LDA run on WMoS3Te [P3m1], P substituting for S (site 3 of 3), 1 in 12 (remark: doubtful: it includes the strain energy of another functional's geometry) finished: energy of substitution = 1.52 eV
LDA run on Ga5Al3Se8 [P3m1], Ge substituting for Al (Ge_Al) (site 3 of 3), 1/9 substitution (remark: doubtful: it includes the strain energy of another functional's geometry) finished: energy of substitution = 1.99 eV
LDA run on TiP2O7 [Pa-3], As substituting for P, 1 in 8 (remark: doubtful: it includes the strain energy of another functional's geometry) finished: energy of substitution = 4.69 eV
PBEsol run on pyrite-type PdSe2, As substituting for Se (As_Se), 1/16 substitution (remark: doubtful: it includes the strain energy of another functional's geometry) finished: energy of substitution = -0.27 eV
r2SCAN run on TlGaTe2 [I4/mcm], Cd substituting for Ga (Cd_Ga), 1/8 substitution finished: energy of substitution = 0.71 eV
r2SCAN run on MgZn2O3 [Cm], Y substituting for Mg (Y_Mg) (site 1 of 2), 1/6 substitution (remark: doubtful: it includes the strain energy of another functional's geometry) finished: energy of substitution = -0.49 eV
r2SCAN run on CoNi [P-6m2], Ir substituting for Co (Ir_Co), 1/18 substitution (remark: doubtful: it includes the strain energy of another functional's geometry) finished: energy of substitution = 0.01 eV
r2SCAN run on γ-Ge3N4 [Fd-3m], O substituting for N (O_N), 1/16 substitution (remark: doubtful: it includes the strain energy of another functional's geometry) finished: energy of substitution = -0.92 eV
PBE run on WMoTe4 [P-6m2], Sc substituting for W (Sc_W), -1.6% biaxial strain in the (0001) plane, 1/4 doping (remark: doubtful: it includes the strain energy of another functional's geometry) finished: energy of substitution = -1.27 eV
WC run on MgCdZn2O4 [P3m1], F substituting for O (next to 4 Zn), 1 in 16 (remark: doubtful: it includes the strain energy of another functional's geometry) finished: energy of substitution = -0.21 eV
LDA run on Ta3Mo2C5 [C2/m], Zr substituting for Ta (Zr_Ta) (site 1 of 2), 1/9 substitution (remark: doubtful: it includes the strain energy of another functional's geometry) finished: energy of substitution = -0.72 eV
PBEsol run on Ba2HfZrO6 [P4/mmm], N substituting for O (N_O) (next to 2 Hf), 1/18 substitution finished: energy of substitution = 5.49 eV
r2SCAN run on W3MoS8 [P-6m2], P substituting for S (P_S) (site 2 of 4), 1/24 substitution (remark: doubtful: it includes the strain energy of another functional's geometry) finished: energy of substitution = 1.89 eV
PET-OMat-S (machine-learned potential) run on Mg6GaSb [Pmm2], Sn substituting for Sb (Sn_Sb), 1/4 substitution finished: energy of substitution = -0.06 eV
PBEsol run on Ti2AlN [P63/mmc], C substituting for N, 1 in 8 finished: energy of substitution = 2.06 eV
r2SCAN+rVV10 run on NbWSSe3 [Pmm2], vanadium substituting for Nb (next to 4 S and 2 Se), 1/4 substitution (remark: doubtful: the cells may differ in a second way, such as a distortion that only some of them made, so their differences needn't come from the stated change) finished: energy of substitution = 0.80 eV